Simulation summary

compound & case & theory & remark & energy of the segregated solute minus that of the solute on a substitutional site in bulk CuAl$_2$ [eV] \\
\hline
Mn substituting for Al at the Σ5 (310)[001] symmetric tilt grain boundary in θ-CuAl2 & substituting on the most open Al site, one solute atom per 0.91 nm² & r2SCAN meta-GGA & not checked against measurements & -0.40 \\
Cl substituting for Al at the coincidence interface of Al-terminated θ-CuAl2(001) with O-terminated α-quartz SiO2(0001) & substitutional solute on the Al sublattice at 0.6 Å from the interfacial plane, 1.08 nm² per solute, 3:5 supercell matching, rotation 15°, in-plane strain in SiO$_2$ of 3.5% and -0.4% & r2SCAN meta-GGA & not checked against measurements; an idealized interface, with no sites tried inside the SiO2; the partner has distorted; the solute relaxes over 1 Å off that site & -2.47 \\